First-principles data

- Mn4SnC2As (P-6m2), lattice parameters set to Mn4GeC2As values: DFT-r2SCAN near-Fermi-level density of states (DOS, window half-width ≈ 0.2 eV) 0.545 states/eV per atom, spin polarisation in the vicinity of the Fermi level -10.21 %, highest spin moment of any atom 2.165 μ_B
- Ba2GaNbO6 (P4/mmm), -2.4% [100] uniaxial strain: DFT-PBEsol calculated band gap 0.7 eV